Compound & Space group & Functional & Atomic volume [Å3/atom] \\
\hline
ScTaCoZn & P4mm & MACE-MPA-0 (machine-learned potential) & 16 \\